First-principles data

P_Al at the Σ3 (112)[1-10] STGB in CsCl-type NiAl, ground-state solute position, one solute per 0.80 nm² of boundary by DFT-r2SCAN -> shortest P-Ni distance from the solute 2.26 Å, shortest P-Al distance from the solute 2.58 Å, Bader charge of the P solute -0.76 e, Voronoi volume of the P solute 11.0 Å³
P substituting for Ni at the Σ5 (310)[001] symmetric tilt grain boundary in fluorite NiSi2, ground-state solute position, one solute per 0.92 nm² of boundary by DFT-r2SCAN -> shortest P-Ni distance from the solute 2.26 Å, shortest P-Si distance from the solute 2.30 Å, Bader charge of the P solute -0.75 e, Voronoi volume of the P solute 14.8 Å³